* n = 3 Ruddlesden–Popper Sr4Ti3O10, substitutional silicon impurity at the titanium site (Si_Ti): the study of a defect (r2SCAN, against HSE06's band edges, with one trapped carrier's self-interaction removed) E_f(defect) at EF = (EV + EC)/2 for the most favorable chemical potentials 1.47 eV